Crystal & Space group & System & Functional & Remark & Shortest Ge–O bond length, q = +2 [Å] & Distance of the Ge atom from the lattice site, charge +2 [Å] & Shortest Ge–O bond length, q = 0 [Å] & Distance of the Ge atom from the lattice site, charge 0 [Å] & Shortest Ge–O bond length, q = -2 [Å] & Distance of the Ge atom from the lattice site, charge -2 [Å] \\
\hline
Pb2ZrTiO6 & R3m & Ge on Ti's site & DD-RSH-CAM & this charge state isn't settled & 1.76 & 0.50 & 1.87 & 0.09 & 1.87 & 0.41 \\